elementary step SiHOC(CH3)(CHC(CH3)(O))* → SiOC(CH3)(CHC(CH3)(O))* + H* over the Ir(211) slab by harmonic transition-state theory on optB88-vdW//rev-vdW-DF2 (remark: the same calculation in rev-vdW-DF2 missed its lab check on barriers) → log10 of the forward rate constant in s⁻¹ at 200 °C 4.9, log10 of the forward rate constant in s⁻¹ at 300 °C 6.4, log10 of the forward rate constant in s⁻¹ at 400 °C 7.4, log10 of the reverse rate coefficient in s⁻¹ per surface site at 300 °C, for unit coverages of the reacting species -1.6